First-principles data

Crystal & Symmetry & Case & Theory & Remark & Result \\
\hline
LaTe2 & C2/m & - & DFT (PBEsol) & without LO-TO splitting & top zone-centre optical mode 150 1/cm \\
C3Ge2Si5 & I-4m2 & under biaxial strain of +1.6% in the (001) plane & HSE06 hybrid DFT & - & calculated bandgap 0.0 eV \\